First-principles data

Task: estimate the DFT-r2SCAN result for rhombohedral Ga7P2As2Sb3 (R3m).
Answer: min. optical phonon freq. at Γ (imag. as negative) 32.02 cm-1

Q: What does rVV10 give for trigonal LaPtI (P-3m1)?
A: The min. optical phonon freq. at Γ (imag. as negative) is 44.49 cm-1.

Task: estimate the PBEsol+D3 result for Rb2NaAuO (P4/mmm).
Answer: min. optical phonon freq. at Γ (imag. as negative) 33.95 cm-1

Q: What does DFT-PBEsol give for monoclinic CaGe2O5 (ε_biax = -2% in the (001) plane)?
A: The min. optical phonon freq. at Γ (imag. as negative) is 67.49 cm-1, the average high-frequency dielectric constant is 3.876 and the direction-averaged n(0) is 1.969.

Q: What does rVV10 give for monoclinic ordered Zr0.5Ti0.5Te3 (Pm)?
A: The min. optical phonon freq. at Γ (imag. as negative) is 33.16 cm-1.

Task: estimate the MACE-MPA-0 (machine-learned potential) result for rhombohedral ScZn3GaSe6 (R3m).
Answer: min. optical phonon freq. at Γ (imag. as negative) 15.50 cm-1

Task: estimate the PET-OMAD-S (machine-learned potential) result for anatase TiO2 (I41/amd) (+1.6% uniaxial strain along [001], other dimensions held).
Answer: min. optical phonon freq. at Γ (imag. as negative) 120.3 cm-1

Q: What does PET-OMat-S (machine-learned potential) give for tetragonal AgCuIn2Te4 (I-42m) (ε_biax = -2% in the (001) plane)?
A: The min. optical phonon freq. at Γ (imag. as negative) is 35.65 cm-1.

Task: estimate the DFT-r2SCAN result for tetragonal Ni5Ag (P4/mmm) (in the Ni5Cu lattice).
Answer: min. optical phonon freq. at Γ (imag. as negative) 100.2 cm-1

Q: What does rVV10 give for monoclinic ZrW2S5Se (Cm) (+2.25% biaxial (001) strain at constant perpendicular cell length)?
A: The min. optical phonon freq. at Γ (imag. as negative) is 53.72 cm-1.

Q: What does CHGNet 0.3.0 (machine-learned potential) give for Ba6InGaO10 (I-42m) (-1.5% biaxial strain in the (001) plane)?
A: The min. optical phonon freq. at Γ (imag. as negative) is -40.78 cm-1.

Task: estimate the PET-OMAD-S (machine-learned potential) result for tetragonal Sn4S5 (I4/m) (ε_biax = +1.2% in the (110) plane).
Answer: min. optical phonon freq. at Γ (imag. as negative) 58.18 cm-1